First-principles data

crystal	case	functional	remark	initial-state chemical shift of the Ga 1s binding energy from its mean in the defect-free film [eV]	initial-state Ga 1s core-level binding energy shift relative to the same atom in the defect-free structure [eV]
amorphous Ga2O3	Ga atom (with a share of the trapped electrons; neighbours O at 1.85, 1.89 and 1.92 Å; nearest metal Ga at 2.41 Å; 5.18 Å from the defect) at interstitial H (charge -1; as a hydroxyl; nearest metals Ga at 2.4 Å, Ga at 2.6 Å, Ga at 2.8 Å, Ga at 2.8 Å and Ga at 2.9 Å)	DFT (r2SCAN)	not checked against measurements; a learned potential made the glass; metals trap two of the electrons; without the cell's charged background, about 0.2 eV higher per unit of positive charge; with the core hole its sign may differ	-0.04	0.04
amorphous Ga-Zn oxide (Ga:Zn = 1:1)	Ga atom (bonded to 4 O; to 5 O without the defect; 3.44 Å from the defect) at an O vacancy holding one H (charge +1; as H on metal; the missing O was bonded to 1 Ga and 2 Zn; nearest metals Zn at 2.0 Å, Ga at 2.1 Å, Zn at 2.3 Å, Ga at 2.9 Å and Ga at 3.2 Å)	DFT (r2SCAN)	not checked against measurements; a learned potential made the glass; without the cell's charged background, about 0.2 eV higher per unit of positive charge; with the core hole its sign may differ	0.23	0.38